Simulation summary

RbBaBi2MnFe3O10 in Pmm2 was studied in r²SCAN, where its maximum on-site magnetic moment equals 3.67 Bohr magnetons, its Js equals 0.00 T and its lowest energy among non-FM spin configurations, referenced to FM equals -288.6 meV per magnetic atom.

BaFeO2 in P3121 was studied in r2SCAN+U, where its maximum on-site magnetic moment equals 3.13 Bohr magnetons, its Js equals 0.00 T and its lowest energy among non-FM spin configurations, referenced to FM equals -45 meV per magnetic atom.

The (301) surface of Li2TaO3(OH) in I-4 was studied in r²SCAN, where its E_surf equals 0.65 J/m².

Within r²SCAN, Co2PdAuGe2 in Amm2 is found to have a theoretical density of 10.96 g/cm3, a decomposition energy ΔEd (compound minus competing phases) of 189 meV per atom, a cohesive energy of the solid of 4.12 eV/atom and a Fermi-level density of states of 0.25 per eV per atom.